{"formula": "bare monoclinic-phase HfO2 (001) substrate", "case": "surface Hf atom (bonded to 6 O; 0.8 Å below the adsorbate-free surface's top heavy atom) beside intact adsorbed Si2H6, coverage 0.95 per nm²", "xc": "r2SCAN on r2SCAN+rVV10 geometries", "remark": "the surface is metastable, as it has a lower form; at best metastable, as a reacted form is lower; a bond of the surface opens", "Q_Bader of Hf (ground state) [e]": 2.65, "final-state Bader charge of Hf, including the core-hole charge [e]": 2.79}